Computed values

Crystal & Space group & System & Theory & Remark & Result \\
\hline
tetragonal ZrAl$_{3}$ & I4/mmm, No. 139 & isolated [110] nanowire with a diameter of 0.48 nm, made, D023, Al$_{4}$Zr$_{2}$ per 6-atom repeat & r²SCAN & this method missed its lab check on elements' work functions; magnetic here, unlike the bulk, perhaps spuriously & Φ 3.95 eV \\
α-Al2O3 & R-3c & Cr on Al's site, charge -1, spin 2, about C1 symmetry, nucleus: O with 3 Al at 1.79 to 1.91 Å and 1 Cr at 2.04 Å, 2.04 Å from the atom with the most spin & r²SCAN on HSE06 geometries & - & ¹⁷O nuclear quadrupole coupling e²Qq/h 2.25 MHz; spin-up minus spin-down electron count in the atom's Voronoi cell 0.076 electrons \\
an O vacancy with added N near the interface of amorphous HfO2 on amorphous InGa3Zn2O8 & - & 2.0 Å into the amorphous HfO2 from interface 1 & HISS & one site in one model; shallow levels aren't counted; the defect moves or rebonds away from this site; includes a wider rearrangement of the stack; a more oxidized form may be more stable & stable charge state at the a-InGa$_{3}$Zn$_{2}$O$_{8}$ VBM 5 e \\
H/Si(110) (1 ML, on-top sites) & - & ordered monolayer of the alkyne C10H18 (Si-H* + R-C≡CH → Si-CH=CHR*, R = octyl), Γ = 4.79 molecules nm⁻², 2/cell & optB88-vdW on rev-vdW-DF2 geometries & not checked against measurements & SAM formation energy per molecule vs the unfunctionalized surface and gas-phase precursor (negative if exothermic) -2.85 eV \\
interstitial Ga in amorphous Ta$_{4}$N$_{5}$ & - & largest interstitial voids as initial sites, relaxed, arithmetic mean over sites & r²SCAN & this method missed its lab check; a learned potential made the glass; an estimate, as the glass settled further at some sites; some hops end in hardly any well; other atoms move most in some hops; some hops don't start from their lowest state; single hops understate the barrier to diffusion & saddle-point solution energy of the lowest-barrier hop vs. bulk Ga 2.49 eV \\
TiN(001)/m-HfO$_{2}$(010)/TiN(001) (+7.5 O/nm²) & - & Hf atom (bonded to 6 O at 1.94 to 2.23 Å; 2.9 Å from the defect's centre; 3.0 Å into the monoclinic HfO2(010) from the electrode's outer plane) at H on O's site (2.0 Å into the monoclinic HfO2(010) from the electrode's outer plane) in a stack & PBEsol ΔSCF on r²SCAN geometries & atoms' shifts narrowly missed their lab check; one small model of the interface; includes a wider rearrangement of the stack; atoms move off their sites; the shift's zero is unsure by a few tenths of an eV; the frozen core made Hf's shifts 21% too large in test molecules & binding-energy shift of the Hf 4f photoelectron line from its mean position in defect-free m-HfO$_{2}$(010) at 3–5.5 Å from the metal -0.18 eV; initial-state contribution to the Hf 4f core-level shift relative to the average line 3 to 5.5 Å from the metal in defect-free monoclinic HfO$_{2}$(010) -0.12 eV; total minus initial-state Hf 4f binding-energy shift, both referenced to the average 3–5.5 Å from the metal in monoclinic HfO$_{2}$(010) without the defect -0.06 eV \\
Co & P63/mmc & in uniaxial strain normal to (11-20), lateral lattice held & GGA-PBEsol & - & magnetic moment per 2-atom cell at 0% tensile strain 3.14 μB; magnetic moment per 2-atom cell at 1.2% tensile strain 3.16 μB; magnetic moment per 2-atom cell at 3% tensile strain 3.18 μB; magnetic moment per 2-atom cell at 6% tensile strain 3.23 μB; magnetic moment per 2-atom cell at 9% tensile strain 3.28 μB \\
a 6-atom Fe cluster on bare ZrN(100) & - & lowest flat-lying form & r²SCAN+rVV10 & its magnetic state differs between methods; the flat form isn't level & smallest Fe-Fe separation within the cluster 2.34 angstrom; distance to the nearest surface N atom 1.92 angstrom; Bader charge transfer from the cluster to the support (positive when the cluster loses electrons) -0.59 e; μ$_{spin}$(cluster), Hirshfeld 18.6 μB; energy to detach the cluster from the support with its shape held frozen (positive if bound) 10.13 eV \\
amorphous SiO2 with 4.1 OH per nm² & - & reaction O-H* + O-SnCl3* → (O)2SnCl2* + HCl (later ligand exchange; following O-H* + SnCl4 → O-SnCl3* + HCl; the grafted Sn is bonded to one O and one OH of the surface), 1.45 nm² cell & r²SCAN+rVV10 & one patch of a glass that a learned potential made & R(H-Cl) in the transition-state geometry, new bond 1.66 angstrom; d(O–H) at the TS (bond cleaved) 1.11 angstrom; d(Sn–Cl) at the TS (bond cleaved) 3.02 angstrom; lower bound on the TS imaginary frequency 108 cm⁻¹ \\
amorphous InGaZnO_x (In/Ga/Zn molar ratio 2/1/3) & - & O atom (bonded to 1 In and 3 Zn; 3.39 Å from the defect) at an O vacancy (charge +2; the missing O was bonded to 2 In and 2 Zn; nearest metals In at 2.4 Å, In at 2.4 Å, Zn at 2.6 Å, Zn at 3.4 Å and Zn at 3.5 Å) & r²SCAN & such values missed their lab check; a learned potential made the glass & ¹⁷O quadrupole coupling constant (C_Q) 1.87 MHz; η (EFG) 0.22 \\
(100) surface of AgCl & - & reaction Ag* + Cl* + HCOOH(g) → Ag vacancy + Ag(HCOO)(g) + HCl(g) at a top Ag atom (originally bonded to 4 Cl), surface unit cell of 1.81 nm² & HSE06-D3(BJ)//r²SCAN+rVV10 & r2SCAN+rVV10 missed its lab check on which materials etch; the whole slab distorted, so it may not be the real surface & overall reaction energy, normalized per atom removed 3.56 eV \\
gas-phase conversion of SnCl$_{2}$ to Sn(PH$_{2}$)Cl via protonolysis by PH$_{3}$ with release of HCl & - & - & PW6B95-D3(BJ)//ωB97X-D3(BJ) & the same calculation in ωB97M-V missed its lab check on activation energies; the saddle lies below the separated products & enthalpy barrier at 298 K with respect to the free reactants on the singlet potential energy surface 78.1 kJ/mol \\
amorphous gallium zinc oxide with an atomic Ga:Zn ratio of 2:1 & - & O atom (bonded to 3 Ga; 2.77 Å from the defect) at an O vacancy holding one H (charge -1; as H on metal; the missing O was bonded to 3 Ga; nearest metals Ga at 1.5 Å, Ga at 1.7 Å, Ga at 2.1 Å, Zn at 3.6 Å and Ga at 3.6 Å) & r²SCAN & such values missed their lab check; a learned potential made the glass; metals trap two of the electrons & ¹⁷O quadrupole coupling constant (C_Q) 6.86 MHz; η (EFG) 0.04 \\
SiHCl$_{3}$* → SiCl$_{3}$* + H* on Si-terminated C54-TiSi$_{2}$(111) with 8.8 Br/nm² preadsorbed & - & 1.36 nm² surface supercell & rev-vdW-DF2 & this method missed its lab check on clean surfaces' barriers; the layer has a lower arrangement that the search missed; the surface itself rearranges; the search may have missed a lower arrangement of the layer; may include a further rebuilding of the surface; the layer is metastable; the clean surface's value is doubtful & ΔE$_{a}$,app (covered − clean), with gas-phase reference states 1.64 eV \\
c-In$_{2}$O$_{3}$ & - & vacancy on the In sublattice next to a substitutional Ga impurity at the In site, on In bonded to 6 O at 2.18 Å on average and In bonded to 6 O at 2.19 Å on average, magnetization 1 μB per cell at charge -2 and 0 μB per cell at charge -3, not the lowest-energy form at charge -2 & HSE & one charge is never the lowest (negative U); the host also self-traps holes; such energies were too low in their lab check & vertical emission energy for recombination of a valence band hole with the defect in charge state -3 0.84 eV \\
m-HfO$_{2}$ & - & Li interstitial defect next to a substitutional Lu impurity at the Hf site, charge +1, spin 1/2, about C1 symmetry, nucleus: O with 3 Hf at 2.04 to 2.17 Å, 2.72 Å from the atom with the most spin & HSE & - & p contribution to the site's PAW-sphere spin magnetisation 0.062 electrons \\